According to r2SCAN+rVV10, the band of the O-H stretch of OH bonded to Hf (the highest in wavenumber of 3 such; one mode per cell) at the reacting site before the step Hf-O-H* + AlMe3 → Hf-O-AlMe2* + CH4 (earlier: HfCl4 binds at O-H and loses Cl as HCl, then H2O replaces the grafted group's Cl with OH, releasing HCl (three times)) on α-cristobalite SiO₂(101) slab bearing 4.9 single silanols (≡Si-OH) per square nanometer of surface (1.6 nm² cell) (remark: not checked against measurements) has an IR band intensity per simulation cell (electric field along the surface normal) of 100 km/mol.
At the PBEsol level, the band of the rock of NH2 bonded to Si (the highest in wavenumber of 3 such; one mode per cell) at the reacting site before the step N-H* + N-Hf(NH2)3* → (N)2Hf(NH2)2* + NH3 (earlier: HfCl4 binds at N-H and loses Cl as HCl, then NH3 replaces the grafted group's Cl with NH2, releasing HCl (three times)) on NH₂/NH-terminated β-Si₃N₄(0001) (6.0 NH₂ nm⁻², 6.0 NH nm⁻²) (1.5 nm² cell) (remark: not checked against measurements) shows an IR band intensity per simulation cell (electric field along the surface normal) of 3.5 km/mol.
According to rev-vdW-DF2, the band of the In-O stretch of OH bonded to Hf and In (one mode per cell) at the reacting site after the step O-HfCl3* + H2O → O-HfCl2(OH)* + HCl (earlier: HfCl4 binds at O-H and loses Cl as HCl) on amorphous InGaZnO₄ with a surface OH density of 6.9 nm⁻² (1.2 nm² cell) (remark: not checked against measurements; one small patch, and a learned potential made the glass; other bonds also changed, which the equation doesn't show; the product may have lower forms) has an IR band intensity per simulation cell (electric field along the surface normal) of 13 km/mol.
At the PBEsol level, the band of the Si-Br stretch of Br bonded to Si (mixed with the motion of the slab's own bonds; one mode per cell) at the reacting site before the step Br* + H* → HBr(g) (at the two atoms of one dimer (Si-Br and Si-H)) on slab of Si(001) with an otherwise unterminated 2×1 surface (2.4 nm² cell) (remark: not checked against measurements; rough, from few k-points) shows an integrated IR absorption intensity per cell, summed over both in-plane polarisations of 41 km/mol.